Calculated properties

| Compound | Space group | Theory | Result |
|---|---|---|---|
| Bi4Re2O13 | P1, triclinic | r²SCAN+rVV10 | density ρ 7.47 g/cm³; E_hull (compound itself excluded from the hull) 79 meV atom⁻¹; atomisation energy per atom 4.83 eV atom⁻¹ |
| La2ScBi3Te2 | I4/mmm | r2SCAN | density ρ 7.83 g/cm³; E_hull (compound itself excluded from the hull) 34 meV atom⁻¹; atomisation energy per atom 4.15 eV atom⁻¹; density of states at the Fermi level 0.22 per eV per atom |